DFT results

We ran HSE06 on Lu2Sc4TaO12 (space group P1) (remark: doubtful: the cells may differ in a second way, such as a distortion that only some of them made, so their differences needn't come from the stated change) and found that its ΔE_mix vs. R-3 Sc6TaO12 and R-3 Lu6TaO12 is 5.772 meV/atom.